Formula & Symmetry & Functional & Result \\
\hline
monoclinic La-Pd-Al compound La3Pd4Al7 & C2/m, no. 12 & r2SCAN & resistivity times mean free path along worst axis 47.4 ×10⁻¹⁶ Ω m² \\
tetragonal Y-Au-In compound YAuIn2 & I4/mmm, no. 139 & r2SCAN & resistivity times mean free path along worst axis 26.7 ×10⁻¹⁶ Ω m² \\
monoclinic Mo-Rh-Pt compound Mo2Rh3Pt3 & Pm, no. 6 & r2SCAN & resistivity times mean free path along worst axis 11.9 ×10⁻¹⁶ Ω m² \\
tetragonal Hf-Pt-Zn compound Hf3Pt12Zn & P4/mmm, no. 123 & r2SCAN & resistivity times mean free path along worst axis 42.8 ×10⁻¹⁶ Ω m² \\
orthorhombic Sc-Cu-Ga compound Sc6Cu2Ga & Immm, no. 71 & r2SCAN & resistivity times mean free path along worst axis 38.9 ×10⁻¹⁶ Ω m²; spin polarisation of current -4 % \\
tetragonal Mg-Ag-Sn compound MgAg6Sn & P4/mmm, no. 123 & r2SCAN & resistivity times mean free path along worst axis 11.3 ×10⁻¹⁶ Ω m² \\
trigonal PdIrTeO6 & P-31c, no. 163 & r2SCAN & resistivity times mean free path along worst axis 50.2 ×10⁻¹⁶ Ω m²; spin polarisation of current 100 % \\
monoclinic Ag-Au-In compound Ag2Au8In & C2/m, no. 12 & r2SCAN & resistivity times mean free path along worst axis 13.7 ×10⁻¹⁶ Ω m² \\
hexagonal Th-Rh-Sn compound ThRhSn & P-62m, no. 189 & r2SCAN & resistivity times mean free path along worst axis 82.3 ×10⁻¹⁶ Ω m² \\
orthorhombic Ag5As (silver arsenide) & Amm2, no. 38 & r2SCAN & resistivity times mean free path along worst axis 17.2 ×10⁻¹⁶ Ω m² \\
Ag8Ga3 & C2/m & r2SCAN & resistivity times mean free path along worst axis 14.2 ×10⁻¹⁶ Ω m² \\
tetragonal Zr-Ni-Pt-Zn compound ZrNiPtZn & I-4m2, no. 119 & r2SCAN & resistivity times mean free path along worst axis 27.4 ×10⁻¹⁶ Ω m² \\